PET-MAD-S 1.6 (machine-learned potential) gives C6 Sc8 Ti1 in P1 (intermediate pair) an energy of the pair relative to the two isolated defects of -0.044 eV. r²SCAN predicts that Ga at the Al position ($\mathrm{Ga_{Al}}$) in Ag1 Al1 Sc1 Zn1 in F$\bar{4}$3m (1-in-8 replacement) has a substitution energy E$_{sub}$ of 0.21 eV. r²SCAN gives Ag1 Ni1 Se3(010) in C2/m (11.6 Å slab) a density of states N(E) averaged over approximately E$_{F}$ ± 0.2 eV of 0.670 states/eV per atom. PBEsol+D3(BJ) predicts that As at the Bi position ($\mathrm{As_{Bi}}$) in Bi1 N1 O5 Sr1 in P1 (1-in-4 replacement) (remark: doubtful: it includes the strain energy of another functional's geometry) has a substitution energy E$_{sub}$ of 0.44 eV. r²SCAN predicts that niobium diarsenide(100) in C2/m (12.2 Å slab) has a workfunction of 4.84 eV. HSE gives the (11-20) surface of wurtsalt ZnZrN2 in P3m1 (6.5 Å film) an average nearest-neighbor distance of 1.945 Å, a distance between the top and bottom atomic planes of the slab of 5.161 Å and a separation of the closest pair of atoms of 1.845 Å. SCAN+rVV10 gives C6 Mo1 Si5 in P3m1 a density of states N(E) averaged over approximately E$_{F}$ ± 0.4 eV of 0.167 states/eV per atom. B3LYP gives vanadium at the Cr position in Cl6 Cr1 Na1 Rb2 in Fm$\bar{3}$m (1-in-4 replacement) (remark: doubtful) a calculated largest spacing between adjacent energy levels near the Fermi level of 2.937 eV. OFR2 predicts that Cl at the Se position ($\mathrm{Cl_{Se}}$) (site 1 of 2) in Sb1 Sc5 Se4 in C2/m (1-in-12 replacement) has a density of states N(E) averaged over approximately E$_{F}$ ± 0.4 eV of 0.604 states/eV per atom. PET-MAD-S 1.6 (machine-learned potential) gives Au2 K1 Te2 Tl1(11$\bar{2}$0) in P$\bar{3}$m1 (9.3 Å slab) an E$_{surf}$ of 0.21 J/m². DFT-LDA gives Al1 Ga2 Ni2(11$\bar{2}$0) in P$\bar{3}$m1 (8.0 Å slab) (remark: doubtful: it includes the strain energy of another functional's geometry) an E$_{surf}$ of 1.73 J/m². HSE06+D3 gives a freestanding sheet of kaolinite (H$_{4}$Al$_{2}$Si$_{2}$O$_{9}$) (2L) a cleavage energy E$_{cl}$ of 0.83 J/m². optB88-vdW gives Cu4 Sc1 Zr3 in P4/mmm (remark: doubtful: it includes the strain energy of another functional's geometry) a ΔH$_{f}$ of -0.19 eV atom⁻¹. GGA-PBEsol predicts that Ge3 Pt4 Se4 Sn1 in P1 has a calculated band gap of 0.28 eV. DFT-LDA predicts that a neutral B vacancy in Cr5B2Ge in I4/mcm (32-atom cell) has a density of states N(E) averaged over approximately E$_{F}$ ± 0.4 eV of 1.039 states/eV per atom. HSE predicts that a (110) thin film of Ga1 Y3 Zn2 (ca. 8 Å thick) has a calculated band gap of 0.00 eV. vdW-DF-C09 gives a neutral C interstitial in BaAu3Si in I4mm (25-atom cell) a density of states N(E) averaged over approximately E$_{F}$ ± 0.4 eV of 0.396 states/eV per atom. GGA-PBEsol gives a neutral missing La atom ($\mathrm{v_{La}}$) (site 1 of 4) in Ir2 La7 Te2 in Imm2 (33-site supercell, all Δμ = 0 relative to the elemental phases) an E$_{form}$ of 1.87 eV. GGA-PBEsol gives K1 Na1 Rb1 Sb1(110) in F$\bar{4}$3m (5.8 Å slab) an electron affinity χ of 1.79 eV. BEEF-vdW predicts that Pb substituting for Ru in Ba3ZrRu2O9 in P63/mmc (1 in 4) has a density of states N(E) averaged over approximately E$_{F}$ ± 0.4 eV of 0.456 states/eV per atom. RS-DDH gives Cu2 O2 Sc1 Se2 Y1 in P4mm a calculated largest spacing between adjacent energy levels near the Fermi level of 2.136 eV and a calculated electronic gap between occupied and empty levels of 2.136 eV. GGA-PBEsol predicts that Li2 O3 Ta1 in C2/m has a G$_{H}$ of 70.13 GPa, a VRH-averaged elastic modulus E of 175.2 GPa, a ν$_{H}$ of 0.249, a longitudinal wave speed c$_{L}$ in a polycrystal of 5.438 km s⁻¹ and an aggregate shear-wave velocity V$_{S}$ of 3.145 km s⁻¹. HSE gives In3GaAl2P6 in C222 a ΔH$_{f}$ of -0.47 eV atom⁻¹. rVV10 gives S7 Se1 Sn3 Ta1 in P3m1 a density of states N(E) averaged over approximately E$_{F}$ ± 0.4 eV of 0.231 states/eV per atom.